Simulation summary

[PBEsol] CeNi9Si2 (I41/amd), neutral Si-on-Ni antisite (10-fold site), 24-atom cell (remark: doubtful: the average over energy may be far from the value at the Fermi level itself, and can even change the other way): density of states within about 0.4 eV of the Fermi level = 1.129 states/eV per atom
[rVV10] Nb2Mo2S3Se5 (P3m1, trigonal), Sb_Se (site 2 of 5), 1 in 15: density of states within about 0.4 eV of the Fermi level = 0.617 states/eV per atom
[HSE06] ScFe2Al4 (I4/mmm, tetragonal), Tl_Al, 1 in 16: density of states within about 0.4 eV of the Fermi level = 0.378 states/eV per atom, spin polarisation near the Fermi level = -16.18 %, net spin moment of the cell = 20.88 μB, largest spin moment on one atom = 2.930 μB
[LAK] Mg2AuAl (Fmmm): density of states within about 0.4 eV of the Fermi level = 0.306 states/eV per atom
[LDA] NaAlSi (P4/nmm, tetragonal), Ge_Si, 1 in 8: density of states within about 0.4 eV of the Fermi level = 0.151 states/eV per atom
[r²SCAN+rVV10+SOC] TiWRu3Co3 (P4mm, tetragonal): density of states within about 0.4 eV of the Fermi level = 1.042 states/eV per atom
[r2SCAN] ScIrNiIn (F-43m, cubic), V_Ni^0, 32-atom cell: density of states within about 0.4 eV of the Fermi level = 0.536 states/eV per atom
[HSEsol] Hf2PdAl3 (P63/mmc, hexagonal): density of states within about 0.4 eV of the Fermi level = 0.604 states/eV per atom
[r²SCAN+rVV10] In3Te4 (R-3m, rhombohedral), Sc_In (site 1 of 2), 16.7% Sc: density of states within about 0.4 eV of the Fermi level = 0.314 states/eV per atom
[rMS-RPBEl] Au5CuBi (P4/mmm, tetragonal), Ni_Cu, 1 in 4: density of states within about 0.4 eV of the Fermi level = 0.431 states/eV per atom
[MS-B86bl] L12 FePd3 (Pm-3m), Pb substituting for Fe, 1 in 8: density of states within about 0.4 eV of the Fermi level = 0.772 states/eV per atom, spin polarisation near the Fermi level = -34.93 %, largest spin moment on one atom = 3.455 μB
[r2SCAN] YPdGa2Al4 (P4/mmm, tetragonal): density of states within about 0.4 eV of the Fermi level = 0.215 states/eV per atom
[HSE06] Ti6RuSi11 (P1), middle pair: density of states within about 0.4 eV of the Fermi level = 0.352 states/eV per atom
[r²SCAN+SOC] HfNbMo2N4 (P3m1, trigonal), V_Mo^0 (site 1 of 2), 32-atom cell: density of states within about 0.4 eV of the Fermi level = 0.405 states/eV per atom
[EV93] Li4Ba3Bi4 (C2/m), neutral Li interstitial, 33-atom cell: density of states within about 0.4 eV of the Fermi level = 0.126 states/eV per atom
[r2SCAN] TaCr3S8 (R-3m, rhombohedral), V_S^0 (next to 3 Cr), 24-atom cell: density of states within about 0.4 eV of the Fermi level = 0.360 states/eV per atom, spin polarisation near the Fermi level = 87.48 %, net spin moment of the cell = 16 μB, largest spin moment on one atom = 2.761 μB